First-principles data

When the aqueous equilibrium [Cu(H2O)4]⁺ + SO4²⁻ ⇌ [Cu(SO4)(H2O)3]⁻ + H2O (ligand, in any protonation state: sulfate) is calculated with r²SCAN-D4/SMD//B3LYP-D4 with no outer waters (remark: the same calculation in ωB97M-V/SMD missed its lab check; the method's mean absolute error on like measurements is 8.8 log units), the log10 K_assoc at T = 25 °C is 9.1. When the ligand exchange [Zn(H2O)6]²⁺ + C3H6NO3⁻ ⇄ [Zn(C3H6NO3)(H2O)4]⁺ + 2 H2O in aqueous medium (ligand, in any protonation state: L-serinate) is calculated with PBE0-D3(BJ)/SMD//B3LYP-D4 with 12 explicit outer waters (remark: the same calculation in ωB97M-V/SMD missed its lab check; the method's mean absolute error on like measurements is 2.2 log units), the log10 K_assoc at T = 25 °C is 9.3. When the aqueous-phase ligand substitution [Cu(H2O)6]²⁺ + C7H4O3²⁻ → [Cu(C7H4O3)(H2O)4] + 2 H2O (ligand, in any protonation state: salicylate) is calculated with ωB97M-V/SMD//B3LYP-D4 with 12 explicit outer waters (remark: this method missed its lab check; the method's mean absolute error on like measurements is 1.8 log units), the log10 K_assoc at T = 25 °C is 13.8 and the standard-state reaction Gibbs free energy (25 °C) is -79.0 kJ/mol. When the aqueous equilibrium [Ru(H2O)6]²⁺ + C2H2N3⁻ ⇌ [Ru(C2H2N3)(H2O)5]⁺ + H2O (ligand, in any protonation state: 1,2,4-triazole) is calculated with ωB97M-V/SMD//B3LYP-D4 with 12 explicit outer waters (remark: this method missed its lab check; the method's mean absolute error on like measurements is 1.8 log units; a structure keeps a stray imaginary mode), the log10 K_assoc at T = 25 °C is 12.1 and the standard-state reaction Gibbs free energy (25 °C) is -68.9 kJ/mol. We ran PBE0-D3(BJ)/SMD//B3LYP-D4 with no outer waters on the formation of [InF2(H2O)4]⁺ from [InF(H2O)5]²⁺ and F⁻ in water with loss of H2O (remark: the same calculation in ωB97M-V/SMD missed its lab check; the method's mean absolute error on like measurements is 8.8 log units; a structure keeps a stray imaginary mode) and found that its log10 K_assoc at T = 25 °C is 18.2. When the aqueous-phase ligand substitution [Co(H2O)6]²⁺ + C3H2O4²⁻ → [Co(C3H2O4)(H2O)4] + 2 H2O (ligand, in any protonation state: malonate) is calculated with LC-ωPBE-D3(BJ)/SMD//B3LYP-D4 with no outer waters (remark: the same calculation in ωB97M-V/SMD missed its lab check; the method's mean absolute error on like measurements is 8.8 log units), the log10 K_assoc at T = 25 °C is 13.2. When the complexation reaction [Al(H2O)6]³⁺ + C4H5NO4²⁻ = [Al(C4H5NO4)(H2O)3]⁺ + 3 H2O in water (ligand, in any protonation state: L-aspartate) is calculated with r²SCAN-D4/SMD//B3LYP-D4 with no outer waters (remark: the same calculation in ωB97M-V/SMD missed its lab check; the method's mean absolute error on like measurements is 8.8 log units), the log10 K_assoc at T = 25 °C is 30.7. When [In(H2O)6]³⁺(aq) + C6H4NO2⁻(aq) ⇌ [In(C6H4NO2)(H2O)4]²⁺(aq) + 2 H2O (ligand, in any protonation state: picolinate) is calculated with ωB97M-V/SMD//B3LYP-D4 with 12 explicit outer waters plus a DLPNO-CCSD(T) correction found without them (remark: the same calculation in ωB97M-V/SMD missed its lab check; the method's mean absolute error on like measurements is 2.3 log units), the log10 K_assoc at T = 25 °C is 11.6. We ran PBE0-D3(BJ)/SMD//B3LYP-D4 with 12 explicit outer waters on the anation of [Ga(H2O)6]³⁺ by C4H4NO2⁻ in aqueous medium to yield [Ga(C4H5NO2)(OH)(H2O)4]²⁺ and H2O (ligand, in any protonation state: succinimidate) (remark: the same calculation in ωB97M-V/SMD missed its lab check; the method's mean absolute error on like measurements is 2.2 log units; a structure keeps a stray imaginary mode) and found that its log10 K_assoc at T = 25 °C is 5.7. When the reaction [HfF3(H2O)5]⁺ + F⁻ ⇌ [HfF4(H2O)2] + 3 H2O in aqueous solution is calculated with DLPNO-CCSD(T)/CBS//B3LYP-D4 plus ωB97M-V/SMD solvation with no outer waters (remark: the same calculation in ωB97M-V/SMD missed its lab check; the method's mean absolute error on like measurements is 9.5 log units; a structure keeps a stray imaginary mode), the log10 K_assoc at T = 25 °C is 27.7. We ran r²SCAN-D4/SMD//B3LYP-D4 with no outer waters on [FeCl(H2O)5]⁺(aq) + Cl⁻(aq) ⇌ [FeCl2(H2O)4](aq) + H2O (remark: the same calculation in ωB97M-V/SMD missed its lab check; the method's mean absolute error on like measurements is 8.8 log units) and found that its log10 K_assoc at T = 25 °C is 5.8. When the aqueous equilibrium [In(C2O4)2(H2O)2]⁻ + C2O4²⁻ ⇌ [In(C2O4)3]³⁻ + 2 H2O (ligand, in any protonation state: oxalate) is calculated with PBE0-D3(BJ)/SMD//B3LYP-D4 with no outer waters (remark: the same calculation in ωB97M-V/SMD missed its lab check; the method's mean absolute error on like measurements is 8.8 log units), the log10 K_assoc at T = 25 °C is 12.8. We ran LC-ωPBE-D3(BJ)/SMD//B3LYP-D4 with no outer waters on the aqueous equilibrium [Cu(C3H4N2)(OH)] + C3H3N2⁻ ⇌ [Cu(C3H3N2)2]⁻ + H2O (ligand, in any protonation state: pyrazole) (remark: the same calculation in ωB97M-V/SMD missed its lab check; the method's mean absolute error on like measurements is 8.8 log units) and found that its log10 K_assoc at T = 25 °C is 8.6. When the aqueous equilibrium [Cu(H2O)6]²⁺ + C2H2N3⁻ ⇌ [Cu(C2H2N3)(H2O)4]⁺ + 2 H2O (ligand, in any protonation state: 1,2,3-triazole) is calculated with ωB97M-V/SMD//B3LYP-D4 with no outer waters (remark: this method missed its lab check; the method's mean absolute error on like measurements is 8.1 log units), the log10 K_assoc at T = 25 °C is 13.5 and the standard-state reaction Gibbs free energy (25 °C) is -77.1 kJ/mol. We ran ωB97M-V/C-PCM//B3LYP-D4 with no outer waters on the ligand exchange [Co(H2O)6]²⁺ + NO2⁻ ⇄ [Co(NO2)(H2O)4]⁺ + 2 H2O in aqueous medium (ligand, in any protonation state: nitrite) (remark: the same calculation in ωB97M-V/SMD missed its lab check) and found that its log10 K_assoc at T = 25 °C is 6.7. We ran ωB97M-V/SMD//B3LYP-D4 with 12 explicit outer waters plus a DLPNO-CCSD(T) correction found without them on the aqueous equilibrium [Pt(H2O)4]²⁺ + CH2N5⁻ ⇌ [Pt(CH3N5)(OH)(H2O)2]⁺ + H2O (ligand, in any protonation state: 5-aminotetrazolate) (remark: the same calculation in ωB97M-V/SMD missed its lab check; the method's mean absolute error on like measurements is 2.3 log units) and found that its log10 K_assoc at T = 25 °C is 12.4. When NH3 binding to [Ga(NH3)3(H2O)3]³⁺ in water (giving [Ga(NH3)4(H2O)2]³⁺ + H2O) is calculated with r²SCAN-D4/SMD//B3LYP-D4 with no outer waters (remark: the same calculation in ωB97M-V/SMD missed its lab check; the method's mean absolute error on like measurements is 8.8 log units), the log10 K_assoc at T = 25 °C is 6.5. When the aqueous equilibrium [Cu(H2O)4]⁺ + C2H3N3 ⇌ [Cu(C2H3N3)(H2O)2]⁺ + 2 H2O (ligand, in any protonation state: 1,2,4-triazole) is calculated with LC-ωPBE-D3(BJ)/SMD//B3LYP-D4 with no outer waters (remark: the same calculation in ωB97M-V/SMD missed its lab check; the method's mean absolute error on like measurements is 8.8 log units), the log10 K_assoc at T = 25 °C is 7.1. We ran PBE0-D3(BJ)/SMD//B3LYP-D4 with no outer waters on [Pb(NH3)4(H2O)]²⁺ + NH3 ⇌ [Pb(NH3)5]²⁺ + H2O in water (remark: the same calculation in ωB97M-V/SMD missed its lab check; the method's mean absolute error on like measurements is 8.8 log units) and found that its log10 K_assoc at T = 25 °C is 0.4. We ran PBE0-D3(BJ)/SMD//B3LYP-D4 with 12 explicit outer waters on the aqueous equilibrium [LaF5(H2O)]²⁻ + F⁻ ⇌ [LaF6(H2O)]³⁻ (remark: the same calculation in ωB97M-V/SMD missed its lab check; the method's mean absolute error on like measurements is 2.2 log units) and found that its log10 K_assoc at T = 25 °C is -4.1. We ran r²SCAN-D4/SMD//B3LYP-D4 with no outer waters on the aqueous-phase reaction [Pb(H2O)6]²⁺ + C2H7NO → [Pb(C2H7NO)(H2O)4]²⁺ + 2 H2O (ligand, in any protonation state: ethanolamine) (remark: the same calculation in ωB97M-V/SMD missed its lab check; the method's mean absolute error on like measurements is 8.8 log units) and found that its log10 K_assoc at T = 25 °C is 5.5. When the aqueous equilibrium [Co(H2O)6]³⁺ + HPO4²⁻ ⇌ [Co(HPO4)(H2O)5]⁺ + H2O (ligand, in any protonation state: phosphate) is calculated with r²SCAN-D4/SMD//B3LYP-D4 with 12 explicit outer waters (remark: the same calculation in ωB97M-V/SMD missed its lab check; the method's mean absolute error on like measurements is 1.9 log units), the log10 K_assoc at T = 25 °C is 9.8. We ran PBE0-D3(BJ)/SMD//B3LYP-D4 with no outer waters on C2H3N binding to [Ga(H2O)6]³⁺ in water (giving [Ga(C2H3N)(H2O)5]³⁺ + H2O) (ligand, in any protonation state: acetonitrile) (remark: the same calculation in ωB97M-V/SMD missed its lab check; the method's mean absolute error on like measurements is 8.8 log units) and found that its log10 K_assoc at T = 25 °C is -1.8. We ran DLPNO-CCSD(T)/CBS//B3LYP-D4 plus ωB97M-V/SMD solvation with no outer waters on the aqueous-phase reaction [Zn(NH3)3(H2O)3]²⁺ + NH3 → [Zn(NH3)4]²⁺ + 3 H2O (remark: the same calculation in ωB97M-V/SMD missed its lab check; the method's mean absolute error on like measurements is 9.5 log units) and found that its log10 K_assoc at T = 25 °C is 11.0.